First-principles data

DFT (LDA) run on trigonal NbTaSi2C4 (P3m1), -3% biaxial strain parallel to (10-10) (remark: doubtful) finished: D(E) averaged from about 0.2 eV below to about 0.2 eV above EF = 0.334 states/eV per atom
PBEsol+DMFT run on hexagonal Nb6As5P (P-62m) finished: largest local d moment surviving at long times in the paramagnet = 0.000 μ_B, largest instantaneous d-shell magnetic moment = 1.727 μ_B, mass enhancement m*/m = 1.102